Computed values

We ran PET-MAD-S 1.6 (machine-learned potential) on an Y dopant on a La site (Y_La) in Ga3NiLa (I4mm, No. 107) (substituted fraction x = 1/5) and found that its energy of substitution is 0.10 eV.

When CrMo2W (P4/mmm, No. 123) is calculated with r2SCAN, the volume is 14.7 Å³/atom.